Calculated properties

With transition-state theory on rev-vdW-DF2//r2SCAN+rVV10, we obtain for the reaction O-H* + HfCl4 → O-HfCl3* + HCl at a full inhibitor layer of butyltrihydroxysilane (bound by Si(nBu)(OH)3 + OH* → SiC4H11O3* + H2O; 4.2 per nm²) on amorphous HfO$_{2}$ with 6.7×10¹⁴ OH/cm² (1.19 nm² cell, gas at 10 Pa) (remark: not checked against measurements; an unconfirmed saddle; one patch of a glass that a learned potential made; other bonds change too; the reference layer relaxed to a lower form; with estimated vibrations) a log10 of the rate constant of the reaction from the adsorbed state in s⁻¹ (250 °C) of 0.1.

With transition-state theory on rev-vdW-DF2//r2SCAN+rVV10, we obtain for the reaction [C5H14NSi]* + Hf(NMe2)4 → NMe2* + [C5H14NSi]Hf(NMe2)3* (Hf(NMe2)4 = tetrakis(dimethylamido)hafnium) at a full inhibitor layer of (dimethylamino)trimethylsilane (bound by SiMe3(NMe2) → SiC5H14N* + ½ H2; 2.2 per nm²) on clean Ru(10-10) (0.92 nm² cell, gas at 10 Pa) (remark: not checked against measurements; a structure isn't fully relaxed; crowded by its periodic images; from a constrained structure, not a true saddle; its electronic state is in doubt; r2SCAN+rVV10's magnetism here may be an artefact; with estimated vibrations) a log10 of the rate constant of the reaction from the adsorbed state in s⁻¹ (250 °C) of -25.4.

With transition-state theory on HSE06-D3(BJ)//r2SCAN+rVV10, we obtain for the reaction Ru(tmm)(CO)3 → Ru(tmm)(CO)2* + CO (Ru(tmm)(CO)3 = tricarbonyl(trimethylenemethane)ruthenium) at a full inhibitor layer of (dimethylamino)dimethyl(octyl)silane (bound by SiMe2(nOct)(NMe2) + H* → SiC10H23* + C2H7N; 2.8 per nm²) on amorphous SiO$_{2}$ with 4.1×10¹⁴ OH/cm² (1.45 nm² cell, gas at 10 Pa) (remark: not checked against measurements; from a constrained structure, not a true saddle; one patch of a glass that a learned potential made; the slab has a lower form; with estimated vibrations) a log10 of the rate constant of the reaction from the adsorbed state in s⁻¹ (250 °C) of -29.6.

With transition-state theory on rev-vdW-DF2//r2SCAN+rVV10, we obtain for the reaction [C4H11O3Si]H* + Ru(EtCp)2 → [C4H11O3Si]Ru(EtCp)* + EtCpH (Ru(EtCp)2 = bis(ethylcyclopentadienyl)ruthenium) at a full inhibitor layer of butyltrihydroxysilane (bound by Si(nBu)(OH)3 → SiC4H11O3* + ½ H2; 5.4 per nm²) on clean Cu(111) (1.48 nm² cell, gas at 10 Pa) (remark: not checked against measurements; from a constrained structure, not a true saddle; the reference layer relaxed to a lower form; with estimated vibrations) a log10 of the rate constant of the reaction from the adsorbed state in s⁻¹ (250 °C) of -51.2.

With transition-state theory on optB88-vdW//r2SCAN+rVV10, we obtain for the reaction [C4H9S]* + SiH(NMe2)3 → NMe2* + [C4H9S]SiH(NMe2)2 (SiH(NMe2)3 = tris(dimethylamino)silane) at a full inhibitor layer of butanethiol (bound by BuSH → C4H9S* + ½ H2; 6.1 per nm²), less one molecule per cell, on clean W(110) (1.48 nm² cell, gas at 10 Pa) (remark: not checked against measurements; from a constrained structure, not a true saddle; the reference layer relaxed to a lower form; with estimated vibrations) a log10 of the rate constant of the reaction from the adsorbed state in s⁻¹ (250 °C) of -35.2.

Calculations on the reaction Mo(CO)6 → Mo(CO)5* + CO* at a full inhibitor layer of thiophene (bound by thiophene → C4H3S* + ½ H2; 3.9 per nm²) on clean TiN (100) facet (1.78 nm² cell, gas at 10 Pa) with transition-state theory on rev-vdW-DF2//r2SCAN+rVV10 (remark: not checked against measurements; from a constrained structure, not a true saddle; its electronic state is in doubt; the inhibitors move aside, over an unknown barrier; with estimated vibrations) yield a log10 of the rate constant of the reaction from the adsorbed state in s⁻¹ (250 °C) of -15.1.

Calculations on the reaction ZnEt2 → ZnEt* + Et* (ZnEt2 = diethylzinc) at a full inhibitor layer of butanethiol (bound by BuSH → C4H9S* + ½ H2; 5.9 per nm²), less one molecule per cell, on clean Mo(110) (1.54 nm² cell, gas at 10 Pa) with transition-state theory on optB88-vdW//r2SCAN+rVV10 (remark: not checked against measurements; from a constrained structure, not a true saddle; the top may be a constrained point on the way into the layer; with estimated vibrations) yield a log10 of the rate constant of the reaction from the adsorbed state in s⁻¹ (250 °C) of 7.8.

With transition-state theory on HSE06-D3(BJ)//r2SCAN+rVV10, we obtain for the reaction O-H* + MoO2(acac)2 → O-MoO2(acac)* + Hacac (MoO2(acac)2 = bis(acetylacetonato)dioxomolybdenum) at a full inhibitor layer of aniline (bound by aniline + OH* → C6H6N* + H2O; 4.5 per nm²), less one molecule per cell, on amorphous Al$_{2}$O$_{3}$ with 7.2×10¹⁴ OH/cm² (1.11 nm² cell, gas at 10 Pa) (remark: not checked against measurements; a higher saddle may lie on the way; crowded by its periodic images; from a constrained structure, not a true saddle; one patch of a glass that a learned potential made; the slab has a lower form; the top may be a constrained point on the way into the layer; with estimated vibrations) a log10 of the rate constant of the reaction from the adsorbed state in s⁻¹ (250 °C) of -27.7.

Calculations on the reaction Si-H* + SiH3Cl → Si-Cl* + SiH4 on Si$_{0.5}$Ge$_{0.5}$(100)-(2×1) with the dangling bond of each dimer atom saturated by one H (1.22 nm² cell, gas at 10 Pa) with transition-state theory on ωB97M-V//r2SCAN+rVV10 (remark: r2SCAN+rVV10 missed its lab check on sticking probabilities; one random arrangement of the alloy; with estimated vibrations) yield a log10 of the rate constant of the reaction from the adsorbed state in s⁻¹ (250 °C) of -5.3.

With transition-state theory on ωB97M-V//r2SCAN+rVV10, we obtain for the reaction O-H* + Ru(dmbd)(CO)3 → O-Ru(CO)3(dmbd·H)* (Ru(dmbd)(CO)3 = tricarbonyl(2,3-dimethylbutadiene)ruthenium) on 4H-SiC(0001) with each outermost Si atom capped by a single OH (0.98 nm² cell, gas at 10 Pa) (remark: r2SCAN+rVV10 missed its lab check on sticking probabilities; on the hexagonally stacked one of this polytype's two terraces; with estimated vibrations) a log10 of the rate constant of the reaction from the adsorbed state in s⁻¹ (250 °C) of -9.3.